With PET-OMat-S+D3(BJ) (machine-learned potential), we obtain for a neutral Cu interstitial in Ga2TeSe (space group P3m1) (48-atom cell, from the pure elements) a ΔEf of 1.06 eV.
With PBE+D3, we obtain for a neutral Te-site vacancy (V(Te)) in tetragonal ZnTe (space group I-4m2) (under +1.5% of biaxial strain in the (001) plane, 32-atom cell, Zn-rich) (remark: doubtful: it includes the strain energy of another functional's geometry) a ΔEf of 2.24 eV.